First-principles data

## hydrogen interstitial (H_i) in low-density amorphous InGaZnO4, density 4.75 g/cc
HISS results
remark: a learned potential made the glass; not checked against measurements
site-to-site standard deviation of the charge transition level ε(+1/-1) with the -1 state restricted to the hydride: 0.19 eV